La$_{5}$Pd$_{2}$Sn (space group I4/mcm, #140) by r²SCAN -> magnetic moment 0.10 Bohr magnetons per atom
Cs$_{3}$K$_{2}$CuSb$_{2}$ (space group R$\bar{3}$m, #166) by r2SCAN+rVV10 -> m*$_{DOS}$ (electrons) 0.49 mₑ, effective DOS N$_{c}$ (T = 300 K) 8.5e+18 per cm³, energy separation to the next conduction band 0.00 eV, effective mass of holes 1.6 mₑ, m$_{dh}$* 4.5 mₑ, valence-band effective DOS at 300 K 2.4e+20 per cm³
SrSnVF$_{6}$ (space group P$\bar{3}$1c, #163) by r2SCAN+U -> elastic modulus c$_{11}$ 114 GPa, elastic modulus c$_{12}$ 69.3 GPa, elastic modulus c$_{13}$ 50.4 GPa, elastic modulus c$_{33}$ 37.0 GPa, elastic modulus c$_{44}$ 27.2 GPa, elastic modulus c$_{15}$ 0.9 GPa
Nb$_{2}$Ni$_{2}$Pt (space group P4/mbm, #127) by r²SCAN -> d$_{NN}$(Ni–Ni) 2.37 Å, NN Nb–Ni separation 2.48 Å, NN Ni–Pt separation 2.61 Å
Cs$_{4}$Ca$_{3}$H$_{10}$ (space group I4/mmm, #139) by r²SCAN -> hole effective mass m$_{h}$* in the (001) plane 1.2 mₑ, hole eff. mass (c direction) 21 mₑ
Ba$_{3}$AgBiO$_{6}$ (space group R$\bar{3}$c, #167) by r²SCAN -> hole effective mass m$_{h}$* in the (001) plane 6.7 mₑ, hole eff. mass (c direction) 1.9 mₑ
Li$_{5}$MoBr$_{8}$ (space group Cmmm, #65) by r2SCAN+U -> m*$_{h}$,a 12 mₑ, hole eff. mass (c direction) 23 mₑ
ordered SrSn$_{0.5}$Ge$_{0.5}$Se$_{2}$ (space group P2/m, #10) by r2SCAN+rVV10 -> mean atomic volume 27.8 Å^3/atom
CrAmCmHfO6 (space group F-43m) by HSE -> max abs(m$_{Cm}$) within atomic spheres 6.78 μ_B, largest sphere-integrated Am moment magnitude 6.52 μ_B, largest sphere-integrated Cr moment magnitude 2.37 μ_B
SrLaNpO$_{6}$ (space group P$\bar{3}$1c, #163) by r²SCAN -> E$_{f}$ -3.11 eV atom⁻¹
Ca$_{4}$Nb$_{2}$O$_{9}$ (space group P$\bar{1}$, #2) by r²SCAN -> ⟨V$_{Bader}$⟩(Ca) 11.6 Å³, ⟨V$_{Bader}$⟩(Nb) 9.1 Å³, ⟨V$_{Bader}$⟩(O) 14.2 Å³
Nb4C2AsP (space group P-6m2) by r²SCAN -> ⟨V$_{Bader}$⟩(Nb) 12.3 Å³, ⟨V$_{Bader}$⟩(C) 11.9 Å³, ⟨V$_{Bader}$⟩(As) 20.4 Å³, ⟨V$_{Bader}$⟩(P) 18.8 Å³